{"compound": "Co1 Hf1 In1 Ti1", "space_group": "#99", "method": "PET-OMat-S (machine-learned potential)", "formation energy [eV/atom]": -0.23}
{"compound": "Cd1 Mg2 O4 Zn1", "space_group": "#2", "method": "DFT (PBEsol)", "formation energy [eV/atom]": -1.94}